Calculated properties

Q: What does optPBE-vdW give for a (10-11)-oriented surface of NbLa6O12 [R-3] (13.2 Å film)?
A: The density of states N(E) averaged over approximately E_F ± 0.2 eV is 0.513 states/eV per atom.

Task: estimate the GGA-PBEsol result for a (110)-oriented surface of GaCoRhFe [F-43m] (6.2 Å film).
Answer: density of states N(E) averaged over approximately E_F ± 0.2 eV 0.732 states/eV per atom, spin polarization around the Fermi energy -41.79 % and largest atomic spin magnetic moment 3.023 μ_B

Q: What does HSE12 give for a (100)-oriented surface of NiCo3Mn4 [I4/mmm] (6.0 Å film)?
A: The density of states N(E) averaged over approximately E_F ± 0.2 eV is 0.226 states/eV per atom and the largest atomic spin magnetic moment is 4.044 μ_B.

Q: What does HSE give for Pt4CoFe3 [P4/mmm]?
A: The density of states N(E) averaged over approximately E_F ± 0.2 eV is 0.413 states/eV per atom, the spin polarization around the Fermi energy is -46.97 % and the largest atomic spin magnetic moment is 3.490 μ_B.

Q: What does DFT-LDA give for Al4Cu2Ni3Pt [P3m1]?
A: The density of states N(E) averaged over approximately E_F ± 0.2 eV is 0.507 states/eV per atom.

Task: estimate the r²SCAN result for Al5Cu4Rh [P4/m].
Answer: density of states N(E) averaged over approximately E_F ± 0.2 eV 0.229 states/eV per atom

Task: estimate the DFT-LDA result for the (100) surface of SrInP [Pnma] (14.8 Å film).
Answer: density of states N(E) averaged over approximately E_F ± 0.2 eV 0.430 states/eV per atom

Q: What does HSE12s give for SnRuCe [C2/m]?
A: The density of states N(E) averaged over approximately E_F ± 0.2 eV is 0.362 states/eV per atom.